ωB97M-V//ωB97X-D3(BJ) predicts that gaseous Sc(SiMe3)Cl2 (name: dichloro(trimethylsilyl)scandium) has a Sc 3d share of the extra electron's orbital in the relaxed anion of 63 %, a Sc 4s share of the extra electron's orbital in the relaxed anion of 20 %, a share of the extra electron's orbital in the relaxed anion that lies outside the free atoms' occupied shells of 17 % and a root-mean-square radius of the extra electron's orbital in the relaxed anion of 1.5 Å.

ωB97M-V//ωB97X-D3(BJ) gives gaseous ScCl2(NHMe) (name: dichloro(methylamido)scandium) a Sc 3d share of the extra electron's orbital in the relaxed anion of 56 %, a Sc 4s share of the extra electron's orbital in the relaxed anion of 29 %, a share of the extra electron's orbital in the relaxed anion that lies outside the free atoms' occupied shells of 15 % and a root-mean-square radius of the extra electron's orbital in the relaxed anion of 1.8 Å.

ωB97M-V//ωB97X-D3(BJ) predicts that gaseous ScCl3(OMe2) (name: trichloro(dimethyl ether)scandium) has a Sc 3d share of the extra electron's orbital in the relaxed anion of 61 %, a Sc 4s share of the extra electron's orbital in the relaxed anion of 14 %, a share of the extra electron's orbital in the relaxed anion that lies outside the free atoms' occupied shells of 22 % and a root-mean-square radius of the extra electron's orbital in the relaxed anion of 1.5 Å.